{"compound": "RbPb2AsBr2", "space_group": "P-6m2", "method": "PBEsol", "remark": "without LO-TO splitting", "highest optical phonon frequency at Γ [1/cm]": 143}
{"compound": "PtPdSi2", "space_group": "Pmn21", "method": "PET-OMat-S (machine-learned potential)", "remark": "without LO-TO splitting", "highest optical phonon frequency at Γ [1/cm]": 395}